Q: What does DFT (r2SCAN) give for Ac3AlTe6 in P21212?
A: The density is 6.84 g/cm³, the energy above competing phases is 19 meV/atom and the cohesive energy is 4.34 eV/atom.

Q: What does DFT (r2SCAN) give for Co$_{3}$Sn$_{7}$ in Im$\bar{3}$m?
A: The magnetic moment is 0.00 μB per atom.

Q: What does DFT (r2SCAN) give for BaIrO$_{4}$ in P$\bar{1}$ (remark: the magnetic order is undecided)?
A: The largest atomic moment is 0.32 μB, the magnetisation is 0.00 T and the lead of parallel spins over the best other order is -1 meV per magnetic atom.

Task: estimate the DFT (r2SCAN) result for the (111) face of Ti$_{4}$AgGa$_{7}$Al$_{4}$ in Immm.
Answer: work function 4.43 eV

Q: What does r2SCAN+rVV10 give for K2NiF4-type Rb$_{2}$CdCl$_{4}$?
A: The volume is 30.8 Å³ per atom.

Q: What does DFT (r2SCAN) give for RbNa2 in P63/mmc?
A: The formation energy is 0.00 eV per atom.

Task: estimate the r2SCAN+U result for Mg$_{3}$V$_{2}$O$_{8}$ in P2$_{1}$/c.
Answer: bulk modulus 71 GPa

Q: What does DFT (r2SCAN) give for Mn2FeRh3Sb2 in P-4m2?
A: The formation energy is -0.35 eV per atom.

Task: estimate the DFT (r2SCAN) result for In2P3N7 in P-421m.
Answer: bulk modulus 196 GPa

Q: What does DD-r2SCANH with spin-orbit coupling give for monoclinic NaP2S6Y in No. 5?
A: The calculated band gap is 4.20 eV.

Q: What does DFT (r2SCAN) give for OsSeS in P2$_{1}$3?
A: The formation energy is -0.36 eV per atom.

Q: What does hybrid DFT (HSE06) give for ScVO$_{3}$ in Pnma?
A: The magnetic moment is 0.00 μB per atom.

Task: estimate the r2SCAN+rVV10 result for the (0001) surface of KSiIO6 in P312 (remark: may be polar).
Answer: surface energy 1.36 J/m²

Q: What does DFT (r2SCAN) give for ordered Mg$_{0.5}$Zn$_{0.5}$TaNbO$_{6}$ in Cm?
A: The volume is 11.5 Å³ per atom.

Task: estimate the DFT (r2SCAN) result for La7Al4Ge6 in Cmmm.
Answer: volume 25.4 Å³ per atom

Task: estimate the DFT (r2SCAN) result for Li$_{8}$Zr$_{7}$N$_{12}$ in C2/m.
Answer: bulk modulus 157 GPa

Q: What does r2SCAN+rVV10 give for LiMoAsO6 in P42nm?
A: The calculated band gap is 1.97 eV.

Q: What does DFT (r2SCAN) give for YMoN3 in C2/c?
A: The density is 5.06 g/cm³, the energy above competing phases is -63 meV/atom and the cohesive energy is 5.93 eV/atom.

Q: What does DFT (r2SCAN) give for Ta$_{2}$NiOs$_{3}$Rh$_{2}$ in P$\bar{4}$m2?
A: The formation energy is -0.35 eV per atom.

Experimentally, CaSiF6 (tetragonal) has a formation enthalpy of -2824 kJ/mol (298.15 K).
Task: estimate the DFT (r2SCAN) result for tetragonal calcium fluosilicate in No. 129.
Answer: formation energy -3.66 eV per atom

Q: What does r2SCAN+rVV10 give for the (0001) face of RbHf$_{2}$TaN$_{4}$ in P$\bar{6}$m2 (remark: may be polar)?
A: The surface energy is 1.92 J/m².

Task: estimate the r2SCAN+rVV10 result for Ba3H2Si2O6 in Pmn21.
Answer: density 4.21 g/cm³, energy above competing phases 112 meV/atom and cohesive energy 5.52 eV/atom

Q: What does hybrid DFT (HSE06) give for BaMgSi in P4/nmm?
A: The calculated band gap is 0.00 eV.

Q: What does DFT (r2SCAN) give for the (10$\bar{1}$0) face of Zr$_{11}$NbSn$_{6}$ in P$\bar{3}$1m?
A: The work function is 4.08 eV.